## Y5RhPt2 in #55
r2SCAN meta-GGA results
real dielectric function ε1(633 nm): -4.0
optical dielectric constant (imaginary part, 633 nm): 16

## Y2Cu3In in #69
r2SCAN meta-GGA results
real dielectric function ε1(633 nm): -11
optical dielectric constant (imaginary part, 633 nm): 9.1

## YMg2GeN in #123
r2SCAN meta-GGA results
real dielectric function ε1(633 nm): 13
optical dielectric constant (imaginary part, 633 nm): 11

## Zr6In5Ga in Immm
r2SCAN meta-GGA results
real dielectric function ε1(633 nm): 3.0
optical dielectric constant (imaginary part, 633 nm): 17

## MgAu3Al2 in #123
r2SCAN meta-GGA results
real dielectric function ε1(633 nm): -29
optical dielectric constant (imaginary part, 633 nm): 22

## Sc6Ir5Ga in #71
r2SCAN meta-GGA results
real dielectric function ε1(633 nm): -7.5
optical dielectric constant (imaginary part, 633 nm): 11

## Y2TiRh4As3 in #115
r2SCAN meta-GGA results
real dielectric function ε1(633 nm): 10
optical dielectric constant (imaginary part, 633 nm): 20

## Ta5NbW6 in #71
r2SCAN meta-GGA results
real dielectric function ε1(633 nm): -3.5
optical dielectric constant (imaginary part, 633 nm): 15

## LaAuZnGe2 in #119
r2SCAN meta-GGA results
real dielectric function ε1(633 nm): 2.6
optical dielectric constant (imaginary part, 633 nm): 21

## Sc4RuCu3 in P4/mmm
r2SCAN meta-GGA results
real dielectric function ε1(633 nm): -0.77
optical dielectric constant (imaginary part, 633 nm): 11

## CaCu in #63
r2SCAN meta-GGA results
real dielectric function ε1(633 nm): -8.7
optical dielectric constant (imaginary part, 633 nm): 13

## Ta2V4W5 in #2
r2SCAN meta-GGA results
real dielectric function ε1(633 nm): -0.80
optical dielectric constant (imaginary part, 633 nm): 24

## TiPd2Zn in #139
r2SCAN meta-GGA results
real dielectric function ε1(633 nm): 4.0
optical dielectric constant (imaginary part, 633 nm): 25

## Ti2Mn3Co in #166
r2SCAN meta-GGA results
real dielectric function ε1(633 nm): -2.0
optical dielectric constant (imaginary part, 633 nm): 25

## Sn6As2Te3Se in #12
r2SCAN+rVV10 results
real dielectric function ε1(633 nm): -22
optical dielectric constant (imaginary part, 633 nm): 49

## Zr4RuZn3 in #123
r2SCAN meta-GGA results
real dielectric function ε1(633 nm): 1.4
optical dielectric constant (imaginary part, 633 nm): 26

## HfGa2 in #65
r2SCAN meta-GGA results
real dielectric function ε1(633 nm): 5.6
optical dielectric constant (imaginary part, 633 nm): 27

## ZrTiPt6 in #123
r2SCAN meta-GGA results
real dielectric function ε1(633 nm): 22
optical dielectric constant (imaginary part, 633 nm): 37

## HfTiNb14 in Cmmm
r2SCAN meta-GGA results
real dielectric function ε1(633 nm): -5.1
optical dielectric constant (imaginary part, 633 nm): 15

## LaNi2Al10 in Cmcm
r2SCAN meta-GGA results
real dielectric function ε1(633 nm): -11
optical dielectric constant (imaginary part, 633 nm): 28

## ScGeTe3 in #11
r2SCAN+rVV10 results
real dielectric function ε1(633 nm): 13
optical dielectric constant (imaginary part, 633 nm): 9.7

## Sc4CoNi2Rh in #166
r2SCAN meta-GGA results
real dielectric function ε1(633 nm): -1.4
optical dielectric constant (imaginary part, 633 nm): 10

## Zr4GeN2 in #63
r2SCAN meta-GGA results
real dielectric function ε1(633 nm): -0.94
optical dielectric constant (imaginary part, 633 nm): 19

## Y3Pt7Si4 in #12
r2SCAN meta-GGA results
real dielectric function ε1(633 nm): 4.8
optical dielectric constant (imaginary part, 633 nm): 15

## In7GaSn4 in #12
r2SCAN meta-GGA results
real dielectric function ε1(633 nm): -31
optical dielectric constant (imaginary part, 633 nm): 22

## HfZrNb4 in #216
r2SCAN meta-GGA results
real dielectric function ε1(633 nm): 5.2
optical dielectric constant (imaginary part, 633 nm): 34

## Y6SnS5 in C2/m
r2SCAN meta-GGA results
real dielectric function ε1(633 nm): 1.7
optical dielectric constant (imaginary part, 633 nm): 5.5

## CaLa2MgN in #123
r2SCAN+rVV10 results
real dielectric function ε1(633 nm): -0.19
optical dielectric constant (imaginary part, 633 nm): 12

## Ca3YAu4 in #229
r2SCAN meta-GGA results
real dielectric function ε1(633 nm): -4.7
optical dielectric constant (imaginary part, 633 nm): 4.8

## ScZrRu in Ima2
r2SCAN meta-GGA results
real dielectric function ε1(633 nm): -1.6
optical dielectric constant (imaginary part, 633 nm): 19

## Sc4InSbN2 in #187
r2SCAN meta-GGA results
real dielectric function ε1(633 nm): -6.5
optical dielectric constant (imaginary part, 633 nm): 11

## Mg2ZrRh3 in P4/mmm
r2SCAN meta-GGA results
real dielectric function ε1(633 nm): -3.3
optical dielectric constant (imaginary part, 633 nm): 16